Formula & System & Theory & Remark & Result \\
\hline
hydroxylated α-cristobalite SiO2(101) (single silanols, 4.9 OH/nm²) & N atom (bonded to 3 C and Al) of intact adsorbed AlH3(NEtMe2), surface coverage 0.61 nm⁻² & r²SCAN ΔSCF on r²SCAN+rVV10 geometries & its lab check passed, but had no case like this & core-level N 1s binding energy (from the vacuum level of the adsorbate-free surface, calibrated to one measured line) 405.83 eV \\
amorphous Si3N4 bearing 4.3 NH2 groups and 4.3 NH groups per square nanometer & N atom (bonded to 2 H and C, and to Si of the surface; donating an H bond to N) of intact adsorbed BuNH2, surface coverage 0.86 nm⁻² & HSE06 ΔSCF on r²SCAN+rVV10 geometries & its lab check passed, but had no case like this; one small patch, and a learned potential made the glass; the surface is metastable, as it has a lower form; a bond of the surface opens & core-level N 1s binding energy (from the vacuum level of the adsorbate-free surface, calibrated to one measured line) 405.53 eV; core-level N 1s binding-energy shift (relative to the substrate's own line) 4.46 eV \\